## alpha-Al2O3 (R-3c), F on O's site next to Zn on Al's site, charge -1, spin 1/2, about C1 symmetry, nucleus: Al with 5 O at 1.83 to 2.00 Å, 3.27 Å from the atom with the most spin
DD-PBE0 on HSE06 geometries results
remark: this charge is never the stable one
atomic spin population (Voronoi partitioning): 0.185 electrons

## non-crystalline Ga-Zn oxide of metal composition Ga:Zn = 5:1, O atom (bonded to 3 Ga; 2.75 Å from the defect) at an O vacancy holding two H (charge +2; as one H on metal and a hydroxyl; the missing O was bonded to 3 Ga; nearest metals Ga at 1.6 Å, Ga at 2.6 Å, Ga at 3.0 Å, Ga at 3.3 Å and Ga at 3.3 Å)
HSE06 on r2SCAN geometries results
remark: such values missed their lab check; a learned potential made the glass
oxygen-17 quadrupolar coupling C_Q: 6.38 MHz

## MoP (molybdenum monophosphide) (P6̄m2, no. 187), vacancy-mediated migration of Ni, substituting for P, as a complex with a vacant P site
r2SCAN results
remark: not checked against measurements
solute–vacancy binding energy (positive = attractive): -0.01 eV

## monoclinic gallia, Ti atom occupying a Ga lattice site next to a Ca atom occupying a Ga lattice site, charge +1, spin 1/2, on the Ga site with 6 O at a mean 2.00 Å and the Ga site with 6 O at a mean 2.00 Å, about C1 symmetry, nucleus: O with 3 Ga at 1.86 to 1.95 Å, 2.76 Å from the atom with the most spin
PBEsol on HSE06 geometries results
¹⁷O isotropic hyperfine coupling constant: -5.45 MHz
uniaxial hyperfine constant b of the oxygen-17 nucleus (A∥ = a + 2b): -11.3 MHz
nuclear quadrupole coupling constant of ¹⁷O: 5.86 MHz
atomic spin population (Voronoi partitioning): 0.070 electrons

## gas-phase abstraction Mo((CH3)3CN)2(N(CH3)2)2 + OH → Mo(CH3C(CH2)(CH3)N)((CH3)3CN)(N(CH3)2)2 + H2O
ωB97M-V//ωB97X-D3(BJ) results
κ_Eckart (highest TS, 100 °C): 1
κ_Eckart (highest TS, 200 °C): 1
κ_Eckart (highest TS, 300 °C): 1
κ_Eckart (highest TS, 400 °C): 1

## dissociation of adsorbed AlH(CH₃)₂ into Al(CH₃)₂* and H* on the Al/Ni-terminated (110) surface of NiAl at a Cp precoverage of 2.4 nm⁻², supercell area of 1.64 nm²
rev-vdW-DF2 results
remark: this method missed its lab check on clean surfaces' barriers; the layer rearranges into a higher form than its reference, and a lower one may exist; the search may have missed a lower arrangement of the layer; the clean surface's cell may differ in width
change in apparent activation energy relative to the clean surface, both measured from the gas phase: 0.12 eV

## GaN(0001) with θ(Cl) = 3/4 ML, 1 ML being one per top Ga, one impact of a neutral 25 eV Kr atom, along the normal, straight-in line passing 1.42 Å from Cl (z = +1.8 Å) and 0.16 Å from Ga (z = −0.1 Å), z from the top, slab at 0 K
r2SCAN molecular dynamics results
remark: not checked against measurements; one trajectory, not a mean
post-relaxation number of broken bonds between the remaining slab atoms: 6
count of newly formed bonds among the remaining slab atoms after relaxation: 7

## solution-phase exchange [Sb(OH)₆]⁻ + C₂H₅NO₂ ⇄ [Sb(C₂H₄NO₂)(OH)₅]⁻ + H₂O (solvent: water), ligand, in any protonation state: glycinate
ωB97M-V/SMD//B3LYP-D4 with no outer waters results
remark: not checked against measurements, and ωB97M-V/SMD's mean absolute error on binding constants is 9.3 log units
log_10 K (25 °C): -1.6
ΔG° of reaction at 25 °C: 9.4 kJ mol⁻¹

## GaAs (gallium(III) arsenide), As vacancy defect next to a Si atom occupying an As lattice site, charge +1, spin 1/2, about Cs symmetry, nucleus: As with 4 Ga at 2.45 to 2.48 Å, 2.45 Å from the atom with the most spin
r2SCAN on HSE06 geometries results
remark: this charge is never the stable one
arsenic-75 quadrupolar coupling constant CQ: 24.1 MHz
atomic spin population (Voronoi partitioning): 0.039 electrons

## MoBr₄ + SiHCl₃ → Mo(SiCl₃)Br₃ + HBr silylation transition state in the gas phase, on the triplet potential energy surface
ωB97X-V results
forming H–Br bond length: 1.75 angstrom
Mayer bond order of the developing hydrogen–bromine bond: 0.37

## protonolysis reaction CrO₂Cl₂(g) + N₂H₄(g) → CrO₂(NH₂NH)Cl(g) + HCl(g)
transition-state theory with Eckart tunneling on ωB97M-V//ωB97X-D3(BJ) results
remark: this method missed its lab check on rates
log10 of the bimolecular rate constant in cm³/(molecule·s) at 100 °C (high-pressure limit): -18.2
log10 of the bimolecular rate constant in cm³/(molecule·s) at 200 °C (high-pressure limit): -17.5
log10 of the bimolecular rate constant in cm³/(molecule·s) at 300 °C (high-pressure limit): -17.0
log10 of the bimolecular rate constant in cm³/(molecule·s) at 400 °C (high-pressure limit): -16.7

## cleavage of the Ge-Ge linkage in Ge(OGeH₃)(GeH₃)₂-GeH₃, a cluster model of Ge beneath its native oxide, by aqueous OH⁻, extra explicit H2O: 3, etchant: 1 mol/L, pathway: direct, no adduct
PBE0-D3(BJ)/SMD//B3LYP-D4 results
remark: this method missed its lab check; ωB97M-V's barriers for Ge and SiGe are far above those from measured etch rates
activation free energy at 25 °C (largest rise from the reactants or any earlier minimum): 86.4 kJ mol⁻¹
log10 of the Eyring rate constant per bond (s⁻¹) at 25 °C and 1 M etchant: -2.3